Simulation summary

crystal; space group; case; theory; result
rutile stannic oxide; -; +2.4% shear, axes [100] and [001]; GGA-PBEsol; "energy relative to the unstrained cell 1.958 meV/atom; shear stress 2.134 GPa"
tetragonal NbZrO₄; P-4m2; +1.5% biaxial strain in (001), no Poisson relaxation; r²SCAN; "energy relative to the unstrained cell 8.978 meV/atom; mean in-plane stress, positive in tension 9.040 GPa"